Formula, Symmetry, Case, Functional, Result
TiZr3Co4, Pmmm, -, DFT (r2SCAN), unit-cell edge length a 3.032 angstrom; lattice parameter b 4.348 angstrom; density 7.660 g/cm³; mean nearest-neighbour distance 2.594 angstrom
CaZn₂O₃, #156, at 6 GPa, DFT-PBEsol, m_e* 0.23 m_0
InAl3As3Sb, Amm2, -, PBEsol+D3(BJ), calculated E_g (direct) 0.479 eV
Rb₂SBr₄, #139, -, DFT (r2SCAN), elastic constant C33 19.14 GPa; elastic constant C44 6.75 GPa; Voigt-Reuss-Hill Poisson ratio ν_VRH 0.255; longitudinal sound velocity v_l (polycrystalline) 2.435 km/s; shear sound speed (polycrystalline) 1.396 km/s; elastic Debye temperature θ_D 137.6 K